We ran PBE on the (11-20) surface of GaAl3PAs3 in R3m (4.0 Å film) and found that its valence band maximum below the vacuum level is 5.61 eV.
We ran Tersoff (force field) on monoclinic ordered Si$_{0.625}$Ge$_{0.375}$ in Cm and found that its atomic volume is 22.1 Å³/atom.
When a neutral Fe vacancy in LuFeVO4 in R3m (28-atom cell, from the pure elements) is calculated with PBE, the E$_{form}$ is -0.58 eV.
When an orthorhombic Si6 V1 W2(001) slab in Immm (4.8 Å film) is calculated with r2SCAN, the work function is 4.96 eV.